Calculated properties

[DFT-PBEsol] tetragonal Cs₂MgSiTe₄ [I4̄2m]: elastic Debye temperature θD = 134.0 K
[DFT-PBEsol] orthorhombic PbSi₃ [Fmm2]: elastic Debye temperature θD = 279.4 K